We ran r²SCAN on HfSi2Zr (Pmn21) and found that its imaginary dielectric function ε_2 (interband only) at 0.5 eV is 62, its imaginary dielectric function ε_2 (interband only) at 0.75 eV is 48, its imaginary dielectric function ε_2 (interband only) at 1 eV is 38, its imaginary dielectric function ε_2 (interband only) at 1.25 eV is 31, its imaginary dielectric function ε_2 (interband only) at 1.5 eV is 27 and its imaginary dielectric function ε_2 (interband only) at 2 eV is 19.
When AgNbPd14 (P4/mmm) is calculated with r²SCAN, the (ρλ)_max (worst transport axis) is 14.6 ×10⁻¹⁶ Ω m².
When AgGa3Sr (Cmcm) is calculated with r²SCAN, the electronic density of states at the Fermi level N(E_F) is 0.32 per eV per atom.
We ran r²SCAN+U on Ca2CoF8Sr (P2/m) and found that its energy above the convex hull is 53 meV per atom and its density ρ is 3.94 g/cc.
When Li3FeN2 (lithium iron nitride) (Ibam) is calculated with r²SCAN, the avg. spin mag. moment per Fe (own + induced) is 3.81 Bohr magnetons.
When Pd2SSe3 (C2/m) is calculated with r²SCAN+rVV10, the C46 is 7.4 GPa.
We ran r²SCAN on AcCrOTe2 (C2/m) and found that its volume is 23.8 A^3/atom.
When Co2I8Pu (P-1) is calculated with r²SCAN+U+rVV10, the absolute local spin moment on Co including SOC is 2.53 Bohr magnetons, the absolute local spin moment on Pu including SOC is 4.38 Bohr magnetons and the total m_s (with SOC) is 9.93 μB per formula unit.
When AuPdSi2Sr (I-4m2) is calculated with r²SCAN, the 4d orbital population per Pd atom (occupied states) is 9.4, the E_F-referenced center of mass of the occupied Pd 4d partial DOS is -3.39 eV, the 5d orbital population per Au atom (occupied states) is 9.6, the E_F-referenced center of mass of the occupied Au 5d partial DOS is -5.47 eV, the 3p orbital population per Si atom (occupied states) is 3.2 and the E_F-referenced center of mass of the occupied Si 3p partial DOS is -3.31 eV.
When F6MnTl2 (Fm-3m) is calculated with r²SCAN+U, the electric field gradient V_zz at Tl is 0.00 ×10²¹ V/m², the electric field gradient V_zz at Mn is 0.00 ×10²¹ V/m², the electric field gradient V_zz at F is 12.1 ×10²¹ V/m² and the fluorine electric field gradient (EFG) asymmetry parameter is 0.00.
When K3H2Br (P-3m1) is calculated with r²SCAN+rVV10 shifted to the HSE06 gap, the ordinary index n_o at 589 nm (E ⊥ c) is 1.64 and the index of refraction along c at a wavelength of 589 nm is 1.65.
We ran r²SCAN on AuN2PTi4 (P-6m2) and found that its volume is 12.7 A^3/atom.
When CdCl6In2Sr (P4mm) is calculated with r²SCAN+rVV10, the hole eff. mass (ab plane) is 1.4 m₀ and the m_h* along c is 7.7 m₀.
When IrPt3Sc4 (Pmmm) is calculated with r²SCAN, the imaginary dielectric function ε_2 (interband only) at 3 eV is 3.9 and the imaginary dielectric function ε_2 (interband only) at 5 eV is 18.
We ran r²SCAN on B4FeMg (Pbam) and found that its 3d orbital population per Fe atom (occupied states) is 6.8, its E_F-referenced center of mass of the occupied Fe 3d partial DOS is -2.71 eV, its 2p orbital population per B atom (occupied states) is 2.8 and its E_F-referenced center of mass of the occupied B 2p partial DOS is -4.95 eV.
We ran r²SCAN+U on Mn3NpO6F2 (C2/m) and found that its electron DOS mass m_de is 3.2 m₀, its N_c at 300 K is 1.4e+20 cm^-3, its energy difference from the first conduction band to the next with the same spin is 0.20 eV, its absolute energy difference between the majority- and minority-spin conduction band edges is 0.50 eV, its effective hole mass is 2.9 m₀ and its valence-band density-of-states effective mass is 3.3 m₀.